Simulation summary

| formula | case | theory | remark | binding energy (positive if they attract) (C_O(+3) + In_Hf(-1) → C_O–In_Hf(+2)) [eV] |
|---|---|---|---|---|
| m-HfO2 | complex formed by an In substitutional on Hf and a C substitutional on O | PBE0 | the host may rearrange around C_O–In_Hf(+2) | 1.22 |